First-principles data

compound  space group  functional  remark  softest optical mode frequency at q = 0 (negative if unstable) [cm-1]
Hf4Ge3Sn  R3m  PET-MAD-S 1.6 (machine-learned potential)  doubtful: it relaxed to a cell whose proportions differ from the given one's by over 8%  59.79
L12 Ni₃Ge  -  DFT-PBEsol  -  171.9